Simulation summary

SevenNet-l3i5 (machine-learned potential) gives Cd2Ag3 (Immm) a min. optical phonon freq. at Γ (imag. as negative) of 46.83 cm⁻¹.
DFT (PBEsol) gives AgCuAl2 (No. 119) a min. optical phonon freq. at Γ (imag. as negative) of 114.2 cm⁻¹, an ab-plane electron-phonon resistivity at 300 K of 8.165 μΩ-cm, a phonon-limited resistivity along the c axis at 300 K of 10.37 μΩ-cm, a dimensionless electron–phonon coupling λel-ph of 0.444 and an electron MFP at 300 K of 9.941 nm.
DFT (PBEsol) gives ordered Hg0.75Zn0.25Se (No. 121) a min. optical phonon freq. at Γ (imag. as negative) of 23.01 cm⁻¹.
DFT (r2SCAN) gives RbMgTeI (No. 156) a min. optical phonon freq. at Γ (imag. as negative) of 41.05 cm⁻¹, an orientation-averaged phonon thermal conductivity at 300 K of 1.120 W m⁻¹ K⁻¹, a lattice thermal conductivity perpendicular to the c axis at 300 K of 1.174 W m⁻¹ K⁻¹, a c-axis lattice thermal conductivity at 300 K of 1.011 W m⁻¹ K⁻¹ and a lattice thermal conductivity (κxx + κyy + κzz)/3 at 300 K with one isotope per element of 1.131 W m⁻¹ K⁻¹.